First-principles data

Formula, Space group, Case, Functional, Remark, Result
(100) TaTi2Si3 surface, P2/m, 8.4 Å film, HSE06, -, density of states N(E) averaged over approximately EF ± 0.2 eV 0.567 states/eV per atom
Mg4ZrAg5, P4/mmm, "(110) surface, 4.5 Å film", PBEsol, -, density of states N(E) averaged over approximately EF ± 0.2 eV 0.764 states/eV per atom
Rh2CuAl, Fm-3m, "(110) surface, 10.4 Å film", TASK, doubtful, density of states N(E) averaged over approximately EF ± 0.2 eV 0.763 states/eV per atom
TaMnGe, P-62m, "(10-10) surface, 16.7 Å film", PBEsol, -, density of states N(E) averaged over approximately EF ± 0.2 eV 0.756 states/eV per atom; spin polarization near EF 1.44 %; maximum atom-resolved spin moment 2.660 Bohr magnetons
ErNiC2, Amm2, -, HISS, -, density of states N(E) averaged over approximately EF ± 0.2 eV 0.156 states/eV per atom; spin polarization near EF 2.07 %; maximum atom-resolved spin moment 3.001 Bohr magnetons
YSc2Al, P4mm, -, HSE06, -, density of states N(E) averaged over approximately EF ± 0.2 eV 0.949 states/eV per atom; Fermi velocity averaged over the Fermi surface 2.531 10⁵ m/s
(001) Hf2Ta2C3 surface, C2/m, 15.9 Å film, r2SCAN, -, density of states N(E) averaged over approximately EF ± 0.2 eV 0.359 states/eV per atom
WPt2Ni, -, "slab cut parallel to the (100) plane, about 10 Å thick ({110} on the underlying tetragonal axes), with Pd for the outermost Ni", r2SCAN, -, density of states N(E) averaged over approximately EF ± 0.2 eV 0.667 states/eV per atom
Pt2Al, Pnma, "(100) surface, 5.4 Å film", r2SCAN, -, density of states N(E) averaged over approximately EF ± 0.2 eV 0.543 states/eV per atom
TaIr8, I4/mmm, "(110) surface, 11.6 Å film", PBEsol, -, density of states N(E) averaged over approximately EF ± 0.2 eV 1.146 states/eV per atom
(10-10) hexagonal Ni3In surface, -, 4.6 Å film, PBEsol+SOC, -, density of states N(E) averaged over approximately EF ± 0.2 eV 1.313 states/eV per atom; maximum atom-resolved spin moment 0.385 Bohr magnetons; maximum absolute m_orb over all atomic sites 0.038 Bohr magnetons
Ta4W, -, "slab cut parallel to the (100) plane, about 7 Å thick ({210} on the underlying cubic axes), with Mo for the outermost Ta", rMS-RPBEl, -, density of states N(E) averaged over approximately EF ± 0.2 eV 0.929 states/eV per atom